{"formula": "ordered CdSiP1.5Sb0.5", "sg": "C2", "xc": "GGA-PBEsol", "polycrystalline transverse sound velocity [km s⁻¹]": 2.761, "Debye temperature from elastic constants [K]": 323.4}
{"formula": "Al3Rh2Mn", "sg": "P4/mmm", "case": "ε_biax = +1% in the (110) plane", "xc": "DFT-LDA", "net spin moment [μB/atom]": 0.4}
{"formula": "Al2AuBaGe", "sg": "I4mm", "xc": "SevenNet-0 (machine-learned potential)", "bulk modulus B0 [GPa]": 54}
{"formula": "ordered Mg0.75Zn0.25S0.75Te0.25", "sg": "R3m", "case": "fixed Cd3ZnS3Te cell", "xc": "r²SCAN", "lowest q = 0 optical phonon frequency ν_opt (minus sign if imaginary) [cm⁻¹]": 85.08}
{"formula": "Mg3PI3", "sg": "Pm", "xc": "HSE", "calculated band gap [eV]": 3.3}
{"formula": "SbAsTe3", "sg": "C2/m", "xc": "rVV10", "heat of formation [eV atom⁻¹]": 0.0}
{"formula": "ordered Cd0.5Zn0.5S", "sg": "P-4m2", "xc": "MS1", "calculated band gap [eV]": 1.9}
{"formula": "SnCaSe2", "sg": "R-3m", "xc": "GGA-PBEsol", "effective mass of electrons [m0]": 0.19}
{"formula": "LiSb3O4Br2", "sg": "Amm2", "case": "fixed LiSb3O4Cl2 cell", "xc": "r²SCAN", "lowest q = 0 optical phonon frequency ν_opt (minus sign if imaginary) [cm⁻¹]": 77.06, "⟨ε∞⟩": 5.981, "n_avg (long-wavelength limit, mean over directions)": 2.446}
{"formula": "YGeTe", "sg": "P4/nmm", "xc": "r²SCAN", "remark": "doubtful: it includes the strain energy of another functional's geometry", "heat of formation [eV atom⁻¹]": -1.0}
{"formula": "Mn2YSi2", "sg": "I4/mmm", "case": "fixed ScMn2Si2 cell", "xc": "GGA-PBEsol", "calculated band gap [eV]": 0.0}
{"formula": "MgTe", "sg": "R-3m", "case": "-1% uniaxial strain along [11-20]", "xc": "HSE06+D3", "lowest q = 0 optical phonon frequency ν_opt (minus sign if imaginary) [cm⁻¹]": 61.57}